crystal  system  functional  remark  atoms-in-molecules (AIM) charge on the Te undergoing attack [e]  partial charge (Bader) on the leaving O [e]  net atomic charge of the molecule's N from Bader analysis [e]  AIM charge on the hydrogen atom being transferred [e]
TeO2 glass  reaction Te-O + NH3 → Te-NH2 + H-O of one molecule with one Te-O bond, at one 1.95 Å bond picked for a low transition state, with the attacked Te bonded to 4 O, and the leaving O to 2 Te at an angle of 134° to the bond, at the transition state  r2SCAN+rVV10  a learned potential made the glass; leaves out any barrier to the bond's final parting  2.30  -1.20  -1.28  0.60